DFT results

[evGW0 from r2SCAN] monoclinic AgZn2O4B in P21/c: minimum direct band gap (evGW0) = 3.85 eV
[derived from HSE06, and from the study of self-trapping (r2SCAN, with the carrier's self-interaction removed), with any spin-orbit correction] monoclinic BaAs2O6 in C2/c: calculated conduction band minimum relative to the small hole polaron level, with any spin-orbit correction to E_g = 2.72 eV
[r²SCAN] tetragonal AlGa3Ni9Tc3 in P4/mmm: maximum local magnetic moment = 1.01 μB, net magnetization = 0.00 T, magnitude of the spin polarization at the Fermi level = 0.00 %
[r²SCAN] tetragonal Bi3Sr7O2 in I4/mmm: cell volume per atom = 30.3 Å^3/atom